Computed values

When a (1 0 2) slab of ZnTaO$_3$ in P-1 (top layer O, then O and Zn, from the bulk band edges) is calculated with r2SCAN meta-GGA, the electron affinity χ is 3.73 eV.

We ran r2SCAN meta-GGA on a (0 2 1) slab of SrFe$_2$OS$_2$ in Pmmn (top layer S, then FeO, S and Fe, from the bulk band edges) and found that its electron affinity χ is 3.66 eV.